DFT results

With r2SCAN+rVV10, we obtain for polar orthorhombic (Pca21) HfO2 with Ca on 3.12% of the cation sites and compensating vacancies on 1.56% of the O sites ((001) film at -2% biaxial strain, one quasi-random Hf31CaO63 cell) a Q_Bader(Ca), mean of 1.57 e, a Q_Bader(Hf), mean of 2.72 e and a Q_Bader(O), mean of -1.36 e.